{"formula": "Ge2SiSn", "sg": "Cm, #8", "case": "Cm order with 62% unlike pairs", "xc": "LDA", "formation energy per atom [eV per atom]": 0.06}